First-principles data

When a (10-14)-oriented surface of Al3C in R-3m is calculated with r2SCAN (remark: on (10−14), next to Al), the E_FS(H2 dissociation, adjacent fragments, r²SCAN) is -0.26 eV.
When Rh2CuTe in Fm-3m is calculated with r2SCAN+rVV10 (remark: the magnetic order is undecided), the magnetic moment is 0.20 Bohr magnetons per atom.
We ran r2SCAN+rVV10 on a (100)-oriented surface of BiSc4Te3 in I4/mmm and found that its surface energy γ is 0.58 J/m2.
We ran r2SCAN on Sr7HgO8 in Fm-3m and found that its shear modulus μ is 43 GPa and its tensile modulus is 112 GPa.